DFT results

At the DFT (r2SCAN) level, Y11Co4In9 [Cmmm] shows a 4d orbital population per Y atom (occupied states) of 2.1, a centroid of the occupied Y 4d PDOS (EF = 0) of -1.99 eV, a 3d orbital population per Co atom (occupied states) of 7.8, a centroid of the occupied Co 3d PDOS (EF = 0) of -2.26 eV, a 5s orbital population per In atom (occupied states) of 1.1 and a centroid of the occupied In 5s PDOS (EF = 0) of -5.93 eV.